Calculated properties

vacancy-ordered double perovskite rubidium hexachloropalladate(IV) was studied in GGA-PBE, where its formation energy equals -1.23 eV per atom.

rhombohedral RbGeBr3 [R3m] was studied in GGA-PBE, where its formation energy equals -1.09 eV per atom.

Li2CrO3 [No. 8] was studied in r2SCAN+U, where its formation energy equals -2.11 eV per atom.

NaMgMoF6 [No. 102] was studied in r2SCAN+U, where its formation energy equals -3.21 eV per atom.

Ca4Mn3O8 [No. 22] was studied in r2SCAN+U, where its formation energy equals -2.61 eV per atom.

Within r²SCAN, Ti2CoNi [No. 225] (treated as non-magnetic) is found to have a formation energy of -0.29 eV per atom.

Within GGA-PBE, CaLa2Pt2 [No. 127] is found to have a formation energy of -0.95 eV per atom.

CuB6S3 [No. 148] was studied in GGA-PBE, where its formation energy equals -0.14 eV per atom.